Simulation summary

crystal  space group  functional  reflection dip wavelength λ$_{dip}$ [nm]  R$_{min}$ at the reflectivity dip [%]
Sc5NiAu4  P4/mmm  r²SCAN  500  27
tetragonal ZrNi$_2$ZnAl$_4$  I4/mmm, tetragonal  r²SCAN  490  42
cubic BaCuAl  P2$_1$3, cubic  r²SCAN  410  42
cubic Ti$_6$IrPt  Pm$\bar{3}$, cubic  r²SCAN  400  41